When substitutional titanium on the plutonium site in PuGa6 (space group P4/nbm) (1 in 4) is calculated with GGA-PBEsol (remark: not the ground state), the DOS within ~0.4 eV of EF is 0.942 states/eV per atom, the near-EF spin polarization is 68.67 %, the total spin magnetic moment of the cell is 16.35 Bohr magnetons and the largest on-site spin moment is 4.976 Bohr magnetons.